Simulation summary

| Compound | Symmetry | Case | Functional | Remark | Result |
|---|---|---|---|---|---|
| otherwise clean InN(10-10) | - | reaction Al(CH3)2* + H* → AlCH3* + CH4(g) (elimination from an adsorbed fragment; the group's CH3 leaves with the other site's H) at two bonded surface atoms (In-H and N-Al(CH3)2), 1.61 nm² cell | transition-state theory on HSE06-D3(BJ)//r²SCAN+rVV10 | not checked against measurements; the surface rearranged as it relaxed | decadic logarithm of the kinetic constant in 1/s from the starting configuration of the reaction path at 400 °C 1.2; decadic logarithm of the kinetic constant in 1/s from the starting configuration of the reaction path at 550 °C 3.4; decadic logarithm of the kinetic constant in 1/s from the starting configuration of the reaction path at 700 °C 5.0 |
| Al(C2H5)3 adsorbed on Al/Cu-terminated θ-CuAl2(101) | - | - | r²SCAN+rVV10//rev-vdW-DF2 | the same calculation in rev-vdW-DF2 missed its lab check; some starts fell apart, so it may be short-lived | E_ads (negative if bound) -1.39 eV; energy of formation from Al(s), CH₄(g) and H₂(g) 3.49 eV |
| non-polar orthorhombic (Pbcn) HfO2 with S on 1.56% of the anion sites | - | stress-free, Hf32O63S cell | r²SCAN+rVV10 | - | cell volume normalized per cation site 36.72 Å3 |
| reaction AlH₃Cl* + NiCl* → AlH₂Cl* + NiHCl* on the Al-terminated NiAl(100) surface | - | - | harmonic transition-state theory on optB88-vdW//rev-vdW-DF2 | the same calculation in rev-vdW-DF2 missed its lab check on barriers | log10(k_f/s⁻¹) at 200 °C, per site at unit coverages 8.4; log10(k_f/s⁻¹) at 300 °C, per site at unit coverages 9.3; log10(k_f/s⁻¹) at 400 °C, per site at unit coverages 9.9; log₁₀(k_−1/s⁻¹), reverse step, per site with θ = 1 for each reacting adsorbate, T = 300 °C 7.8 |
| (001)-oriented monoclinic HfO₂ between (001)-oriented Ti₃AlC electrodes | - | Ti atom (bonded to 1 C at 2.23 Å, 1 N at 2.23 Å, 3 Al at 2.68 to 2.94 Å and 1 Hf at 3.20 Å; bonded to the added N; in the electrode's outer plane) at N on O's site (1.7 Å into the monoclinic HfO2(001) from the electrode's outer plane) in a stack | PBEsol ΔSCF on r²SCAN geometries | atoms' shifts narrowly missed their lab check; one small model of the interface; atoms move off their sites; the stack's own moments are left out | ΔBE (Ti 2p, same atom, with defect minus without) -0.10 eV; Ti 2p chemical shift due to initial-state effects, relative to the same atom in the defect-free system -0.09 eV; final-state contribution to the Ti 2p core-level shift relative to the same atom without the defect -0.01 eV |
| bare RuAl(110) surface | - | ordered monolayer of the carboxylic acid C3H6O2 (R-COOH → RCOO* + ½ H2, R = ethyl), Γ = 5.32 molecules nm⁻², 2/cell | rev-vdW-DF2 | not checked against measurements; r2SCAN+rVV10's magnetism here may be an artefact | energy change per molecule on reaction of the gas with the uncoated surface (negative if energy is released) -1.48 eV; reaction energy per unit area relative to the uncoated surface and gas-phase molecules (negative = favorable) -7.9 eV/nm²; WF of the uncoated surface 4.94 eV |
| 2H-aluminum nitride | - | Al-site Sr, charge +1, spin 1, about Cs symmetry, nucleus: Al with 4 N at 1.87 to 1.90 Å, 4.5 Å from the atom with the most spin, mean of 2 alike | DFT-HSE06 | the isotropic part lacks core polarization | ²⁷Al Fermi contact coupling A_iso 2.56 MHz; axial part b of the aluminum-27 hyperfine interaction (A∥ = A_iso + 2b) 0.88 MHz |
| added Mo atom in a-Sc₂O₃ | - | +5 charge state, Fermi level at the middle of the gap, averaged over supercells using the most stable site in each | PBEsol on r²SCAN geometries | not checked against measurements; a learned potential made the glass | E_sol (ref. bulk Mo) -0.39 eV; solution energy with a gas-phase Mo atom as reference -7.51 eV |
| wurtzite gallium(III) nitride | P6₃mc | Ir at an interstitial site, charge +2, spin 1/2, about Cs symmetry, nucleus: Ga with 3 N at 1.86 to 2.08 Å and 1 Ir at 2.33 Å, 2.33 Å from the atom with the most spin, mean of 2 alike | DFT-HSE06 | this charge is never the stable one; the isotropic part lacks core polarization | ⁶⁹Ga principal hyperfine coupling constant (smallest in magnitude) -11.1 MHz; ⁶⁹Ga principal hyperfine coupling constant (second largest in magnitude) -15.6 MHz; principal value of A(⁶⁹Ga) with the greatest magnitude -17.4 MHz |
| amorphous La2O3 | - | reaction La-O + CH3OH → La-OCH3 + H-O of one molecule with one La-O bond, at one 2.41 Å bond picked as typical, with the attacked La bonded to 6 O, and the leaving O to 4 La at angles of 95°, 98° and 110° to the bond | r²SCAN+rVV10 | this method missed its lab check on reaction energies; a learned potential made the glass; other bonds change too; the search is unsure in glasses with a metal; the molecule falls apart with no barrier; the attacked bond doesn't fully break; the search may have missed a lower form | reaction free energy ΔG (T = 25 °C, p = 1 bar for each gas) 1.25 eV; reaction free energy ΔG (T = 400 °C, p = 1 bar for each gas) 2.02 eV; reaction free energy ΔG (T = 900 °C, p = 1 bar for each gas) 3.03 eV |
| gaseous Sn(hmds) | - | name: (bis(trimethylsilyl)amido)tin | binary-encounter-Bethe (BEB) theory on G0W0 levels//ωB97X-D3(BJ) | not checked against measurements | total electron-impact ionization cross section Q_ion(8 eV) 0.639 Å²; total electron-impact ionization cross section Q_ion(10 eV) 1.47 Å²; total electron-impact ionization cross section Q_ion(12 eV) 3.05 Å²; total electron-impact ionization cross section Q_ion(15 eV) 6.94 Å²; total electron-impact ionization cross section Q_ion(20 eV) 15.1 Å²; total electron-impact ionization cross section Q_ion(30 eV) 25.6 Å² |
| α-cristobalite SiO₂(101) slab bearing 4.9 single silanols (≡Si-OH) per square nanometer of surface | - | band of the rock of CH3 bonded to Si (mixed with the antisymmetric Si-C stretch of CH3 bonded to Si; the 3rd highest in wavenumber of 3 such; 2 modes per cell) at the reacting site before the step O-SiMe3* + Sn(NMe2)4 → O-Sn(NMe2)3* + SiMe3(NMe2) (earlier: SiMe3(NMe2) binds at O-H and loses NMe2 as HNMe2), cell area 1.6 nm² | DFT-PBEsol | not checked against measurements; rough, from few k-points | IR band intensity per simulation cell (sum over both field directions parallel to the surface) 60 km/mol |
| HfO₂(001) (monoclinic, fluorinated, bridging F: 7.6 nm⁻²) | - | O atom (in C2H5O; bonded to C, and to Hf of the surface) of reacted Si(OEt)4 (split into C6H15O3Si (on Hf and O) and C2H5O (on Hf)), adsorbed at an areal density of 0.95/nm² | r²SCAN ΔSCF on r²SCAN+rVV10 geometries | its lab check passed, but had no case like this; one of several forms of this termination; the surface is metastable, as it has a lower form; other products may be lower | O 1s core-level binding energy (CLBE, from the surface's pre-adsorption vacuum level, aligned to one measured peak) 536.44 eV; O 1s binding energy shift relative to the substrate peak 0.00 eV; initial-state contribution to the O 1s core-level shift relative to the substrate peak -0.62 eV; final-state contribution to the O 1s core-level shift relative to the substrate peak 0.62 eV |
| monoclinic zirconium oxide | - | pair made of F at an interstitial site and Zr-site Ge, charge 0, spin 1/2, about C1 symmetry, nucleus: O with 3 Zr at 2.04 to 2.11 Å, 4.58 Å from the atom with the most spin | DFT-HSE06 | a lower, rearranged state exists | oxygen-17 hyperfine interaction tensor eigenvalue closest to zero -1.37 MHz; principal component of A(¹⁷O) with the second-largest magnitude -1.56 MHz; oxygen-17 hyperfine interaction tensor eigenvalue farthest from zero -10.7 MHz; core-polarization contribution to the ¹⁷O isotropic hyperfine coupling constant 2.47 MHz |
| osmium | P6₃/mmc | isolated 0.69 nm thick (11-20) slab, conduction along [0001] at 300 K, 5 atomic planes thick | PBEsol on rescaled r²SCAN geometries | not checked against measurements | relative conductivity σ/σ_bulk (constant-τ approximation, same τ for both) 0.436 |
| polar Pca2_1 HfO₂(001) slab between the (110) faces of two molybdenum electrodes shorted together | - | 8 cation planes thick, bcc Mo strained to fit the film, abrupt single-domain model, polarization counted from cubic fluorite, with 1/2 O removed and 1/2 N added for each outermost cation at its top interface, polarized away from the top interface | r²SCAN+rVV10 | not checked against measurements; includes any change in the interface's reconstruction | energy change from the stoichiometric interface (relative to O2 and N2 at 0 K, uncorrected) 2.15 eV per O replaced |